Simulation summary

PET-OMat-S (machine-learned potential) run on CuPt-ordered Ga0.5Al0.5As finished: lowest zone-center optical phonon frequency (negative if imaginary) = 64.44 1/cm
rVV10 run on trigonal Ge2Y2Te5 (P-3m1), +1.5% biaxial strain in the (0001) plane, other dimensions held finished: lowest zone-center optical phonon frequency (negative if imaginary) = -58.95 1/cm
MACE-MPA-0 (machine-learned potential) run on TaNb3O8 (Pmmm) finished: lowest zone-center optical phonon frequency (negative if imaginary) = 52.02 1/cm
DFT-PBEsol run on trigonal MgSiNSb (P3m1), -2% uniaxial strain along [0001] finished: lowest zone-center optical phonon frequency (negative if imaginary) = 113.7 1/cm
PET-MAD-S 1.6 (machine-learned potential) run on rhombohedral ordered In0.4Ga0.6N (R3m) finished: lowest zone-center optical phonon frequency (negative if imaginary) = 59.98 1/cm
PET-OMat-S (machine-learned potential) run on hexagonal NbAlC2 (P63mc) finished: lowest zone-center optical phonon frequency (negative if imaginary) = 97.44 1/cm
PET-OMAD-S (machine-learned potential) run on hexagonal K3Sb, at 3 GPa finished: lowest zone-center optical phonon frequency (negative if imaginary) = 36.67 1/cm
MACE-MPA-0 (machine-learned potential) run on tetragonal Ti2Ge2TeO (P4mm) finished: lowest zone-center optical phonon frequency (negative if imaginary) = -291.7 1/cm